{"formula": "HCHO on the (110) surface of molybdenum precovered with 8.9 chlorine atoms per nm²", "case": "1.12 nm² surface supercell", "xc": "r2SCAN+rVV10//rev-vdW-DF2", "remark": "the same calculation in rev-vdW-DF2 missed its lab check on clean surfaces; the layer rearranges into a higher form than its reference, and a lower one may exist", "adsorption energy ΔE_ads (exothermic negative) [eV]": -0.96, "change in adsorbate binding energy from the clean surface (positive = weakened, negative = strengthened) [eV]": 1.72}